First-principles data

crystal	case	method	greatest force pulling the O back [eV/Å]	rise of the O at the greatest force [Å]	angle of its flight from the normal (as the O comes clear) [degrees]	kinetic energy of its lateral motion (as the O comes clear) [eV]	kinetic energy of the slab (as the O comes clear) [eV]	largest displacement in the slab (as the O comes clear) [Å]
(100) face of MgO with no adsorbed species	recoil ejection of O from the surface, kick 25° from the outward normal at a random open azimuth to the O atom, which has 5 O-Mg bonds to the surface and is outermost, 1.41 nm² cell at 0 K, one trajectory after a recoil of 13.17 eV	r2SCAN molecular dynamics	3.96	1.64	38	0.96	0.62	0.59